Simulation summary

Formula, Space group, Case, Functional, Substitution energy [eV]
BiO2, Pnna, "Ge substituting for Bi (site 1 of 2), 1 in 16", GGA-PBEsol, 0.7